Computed values

PW91 gives a neutral Si-site vacancy in YSi2 in P6/mmm (24-atom cell) a near-Fermi-level density of states (DOS, window half-width ≈ 0.4 eV) of 0.464 states/eV per atom.
LDA predicts that Y2TaNbO8 in C2 (remark: doubtful: it includes the strain energy of another functional's geometry) has an E_f of -3.59 eV per atom.
PBE gives the Sb2SeTe2 (010) surface in Pm (14.7 Å film) an E_vac − E_CBM of 4.52 eV.
PBEsol gives Mn substituting for Ag in delafossite AgRhO2 (25% Mn) (remark: doubtful: the moment doesn't fit the electron count, so bands are partly filled on this k-mesh) a net μ_spin per cell of 4.346 μB and a largest on-site spin moment of 3.864 μB.
PW91 predicts that the Al2GaB3N3P3 (10-10) surface in P31m (14.3 Å film) has a valence band maximum below the vacuum level of 4.95 eV.
PBE0@PBE predicts that a free-standing 2D crystal of SnPtS2Se2 in P2/m (2 layers) has a valence band maximum below the vacuum level of 6.48 eV.
PBE gives the wurtzite GaP (11-20) surface in P6_3mc (5.8 Å film) an average nearest-neighbor distance ⟨dNN⟩ of 2.352 Å, a film thickness (nucleus to nucleus) of 4.255 Å and a minimum distance between any two atoms of 2.323 Å.
r2SCAN gives TlAuP2 in R3m a near-Fermi-level density of states (DOS, window half-width ≈ 0.2 eV) of 0.571 states/eV per atom and a Fermi velocity averaged over the Fermi surface of 6.239 10⁵ m/s.
PBEsol predicts that the InGaAlN3 (010) surface in Cm (8.1 Å film) has a valence band maximum below the vacuum level of 5.42 eV.
PBE+D3(BJ) gives InSb3Te6 in Pm an a of 7.342 Å, a b-axis length of 4.289 Å, a lattice constant c of 10.15 Å, a ρ of 6.641 g/cm^3, an average nearest-neighbor distance ⟨dNN⟩ of 2.997 Å and an angle β between the conventional lattice vectors a and c of 102.9 °.
LDA gives Cl substituting for Se (site 1 of 2) in Zn3S2Se in P3m1 (1 in 8) (remark: doubtful: it includes the strain energy of another functional's geometry) a substitution energy E_sub of 1.15 eV.
MACE-MPA-0 (machine-learned potential) predicts that SnSi3 in P3 has an average volume per atom of 23.9 Å3/atom.